* NiTa<sub>2</sub>S<sub>5</sub> (space group Cmcm, No. 63), 2D sheet, 1 layer: PET-MAD-S 1.6+D3(BJ) (machine-learned potential) energy of cleavage 0.4 J/m2
* ordered InTe<sub>0.25</sub>Se<sub>0.5</sub>S<sub>0.25</sub> (space group Cm, No. 8), 2D sheet, 1 layer: PET-OMAD-S+D3(BJ) (machine-learned potential) energy of cleavage 0.5 J/m2
* PdTa<sub>2</sub>S<sub>6</sub> (space group C2/m, No. 12), 2D sheet, 2 layers: rev-vdW-DF2 energy of cleavage 0.4 J/m2
* GaS (space group R-3m, No. 166), 2D sheet, 3 layers: LDA energy of cleavage 0.1 J/m2
* WMoSe4 (space group C2/m), sheet, 2 layers: MACE-MPA-0+D3(BJ) (machine-learned potential) energy of cleavage 0.5 J/m2
* Mo3S4Te2 (space group Cm), sheet, 1 layer: PBE+D3(BJ) energy of cleavage 0.6 J/m2
* orthorhombic GeS (space group Pnma, No. 62), 2D sheet, 3 layers: rev-vdW-DF2 energy of cleavage 0.5 J/m2
* Sn3SiGeC3 (space group P3m1), sheet, 1 layer: rev-vdW-DF2 energy of cleavage 0.6 J/m2
* GaIn<sub>5</sub>Se<sub>6</sub> (space group Cm, No. 8), 2D sheet, 2 layers: r²SCAN+D3(BJ) energy of cleavage 0.3 J/m2
* VGe2As (space group R3m), sheet, 2 layers: LDA energy of cleavage 0.8 J/m2
* ordered Sn<sub>0.25</sub>Ge<sub>0.75</sub>Se (space group P2<sub>1</sub>/m, No. 11), 2D sheet, 2 layers: rev-vdW-DF2 energy of cleavage 0.4 J/m2
* ordered W<sub>0.5</sub>Mo<sub>0.5</sub>S<sub>1.5</sub>Te<sub>0.5</sub> (space group Pm, No. 6), 2D sheet, 1 layer: PET-OMat-S+D3(BJ) (machine-learned potential) energy of cleavage 0.5 J/m2
* SnMoS4 (space group Pmmn), sheet, 2 layers: PBE+D3(BJ) energy of cleavage 0.5 J/m2
* Sn4S3Se (space group Pm), sheet, 2 layers: rev-vdW-DF2 (remark: doubtful) energy of cleavage 0.5 J/m2
* As<sub>2</sub>Se<sub>3</sub> (space group P2<sub>1</sub>/c, No. 14), 2D sheet, 2 layers: PBE+D3(BJ) energy of cleavage 0.5 J/m2
* InS (space group P-6m2), sheet, 2 layers: PET-MAD-S 1.6+D3(BJ) (machine-learned potential) energy of cleavage 0.3 J/m2